Calculated properties

| compound | case | method | remark | result |
|---|---|---|---|---|
| Sb_Ni substitutional defect in amorphous Ni50Ta50 | sample mean, one value per site | RPBE on r²SCAN geometries | not checked against measurements; a learned potential made the glass; only 2 sites gave a value | site-substitution energy against elemental bulk Sb and Ni 1.06 eV |
| unsupported 6-cation-layer HfO2 (001) slab cleaved from the tetragonal P42/nmc phase | indexed in a 3.6 × 3.6 × 5.2 Å basis, double-sided HCl adsorption, 1 per side per 25 Å² cell | r²SCAN+rVV10 | not checked against measurements; the film left that phase as it relaxed, and what it became depends on the search | excess normal force per unit width per face along the 5.04 Å cell edge (positive in tension) -3.96 N/m |
| β-Si3N4 | C_Si-Ti_Si pair, charge +1, spin 1/2, about C1 symmetry, nucleus: Ti with 4 N at 1.85 to 1.97 Å, part of the defect, 3.33 Å from the atom with the most spin | r²SCAN on HSE06 geometries | - | local spin population from Voronoi analysis -0.002 electrons |
| SiH3Cl* dissociation to SiH2Cl* + H* on the Ti5Si3(0001) surface exposing both Si and Ti | - | harmonic transition-state theory on r²SCAN+rVV10//rev-vdW-DF2 | the same calculation in rev-vdW-DF2 missed its lab check on barriers; the saddle has no imaginary mode on a rigid slab; run without spin, with rev-vdW-DF2's change with spin added; the program warned about an electronic state; the barrier may be too low, as DFT didn't follow the whole path; it probably has a faster way to split | log₁₀ of the surface reaction probability per collision from the gas phase at 300 °C 0.0 |
| (010) YF3 | ligand transfer F* + HCl → Cl* + HF, which hands Cl to a top Y atom (originally bonded to 8 F), lateral cell area of 1.66 nm² | HSE06-D3(BJ)//r²SCAN+rVV10 | not checked against measurements | relative energy of the most stable bound configuration found, referenced to the separated reactants -0.81 eV; ΔE from the most strongly bound state found to the isolated products 0.82 eV |
| Hf(NH3)F* dissociation to Hf(NH2)F* + H* on the HfN(100) surface exposing both Hf and N | - | rev-vdW-DF2 | this method missed its lab check; the barrier may be too low, as DFT didn't follow the whole path | activation energy (E_a) relative to the adsorbed reactant state 0.21 eV |
| Ga-doped polar orthorhombic Hf0.75Zr0.25O2 (Pca2₁) with Ga on 12.5% of cation sites and charge-compensating vacancies on 3.12% of O sites | zero external stress, one Hf21Zr7Ga4O62 SQS supercell, one domain, index 1 for the long axis and 3 for the polar axis, pointing along P relative to fluorite | r²SCAN+rVV10 | not checked against measurements | 33 component of the piezoelectric stress tensor e -1.32 C m⁻²; 31 component of the piezoelectric stress tensor e -1.49 C m⁻²; 32 component of the piezoelectric stress tensor e -1.45 C m⁻²; 15 component of the piezoelectric stress tensor e -0.16 C m⁻²; 24 component of the piezoelectric stress tensor e 0.61 C m⁻² |
| CH3C(CH2)CH3 adsorbed on Si-terminated tetragonal WSi2(112) precovered with 7.2 N per nm² | 1.24 nm² cell | r²SCAN+rVV10//rev-vdW-DF2 | the same calculation in rev-vdW-DF2 missed its lab check on clean surfaces; the surface itself rearranges | adsorption energy, with more negative values meaning stronger binding -1.30 eV; change in adsorption energy relative to the clean surface (positive = weaker binding) 0.12 eV |